When CuIn5Te8 (#5) is calculated with r²SCAN+rVV10, the ⟨V_Bader⟩(Cu) is 17.3 Å^3, the ⟨V_Bader⟩(In) is 24.6 Å^3 and the ⟨V_Bader⟩(Te) is 41.9 Å^3. When BaAu2SnTe4 (I222) is calculated with r²SCAN+rVV10, the ⟨V_Bader⟩(Ba) is 30.1 Å^3, the ⟨V_Bader⟩(Au) is 28.6 Å^3, the ⟨V_Bader⟩(Sn) is 24.1 Å^3 and the ⟨V_Bader⟩(Te) is 40.0 Å^3. When Pd3Au3In (#166) is calculated with r2SCAN, the ⟨V_Bader⟩(Pd) is 16.2 Å^3, the ⟨V_Bader⟩(Au) is 20.6 Å^3 and the ⟨V_Bader⟩(In) is 16.9 Å^3. We ran r2SCAN on Na4Mg(SCN)6 (#163) and found that its ⟨V_Bader⟩(Na) is 10.2 Å^3, its ⟨V_Bader⟩(Mg) is 4.8 Å^3, its ⟨V_Bader⟩(C) is 11.3 Å^3, its ⟨V_Bader⟩(N) is 20.4 Å^3 and its ⟨V_Bader⟩(S) is 32.7 Å^3. We ran r2SCAN on CeNi2P2 (#139) and found that its ⟨V_Bader⟩(Ce) is 18.3 Å^3, its ⟨V_Bader⟩(Ni) is 11.3 Å^3 and its ⟨V_Bader⟩(P) is 16.4 Å^3. We ran r²SCAN+rVV10 on C22H18CuN10O14S4 (#2) and found that its ⟨V_Bader⟩(Cu) is 9.7 Å^3, its ⟨V_Bader⟩(C) is 8.9 Å^3, its ⟨V_Bader⟩(O) is 15.5 Å^3, its ⟨V_Bader⟩(N) is 8.9 Å^3, its ⟨V_Bader⟩(H) is 5.9 Å^3 and its ⟨V_Bader⟩(S) is 25.2 Å^3. We ran r2SCAN on NaCaTlPb (#216) and found that its ⟨V_Bader⟩(Na) is 9.9 Å^3, its ⟨V_Bader⟩(Ca) is 16.0 Å^3, its ⟨V_Bader⟩(Tl) is 39.6 Å^3 and its ⟨V_Bader⟩(Pb) is 47.9 Å^3. When NiPdPtSn (#129) is calculated with r2SCAN, the ⟨V_Bader⟩(Ni) is 11.2 Å^3, the ⟨V_Bader⟩(Pd) is 15.7 Å^3, the ⟨V_Bader⟩(Pt) is 18.4 Å^3 and the ⟨V_Bader⟩(Sn) is 14.9 Å^3.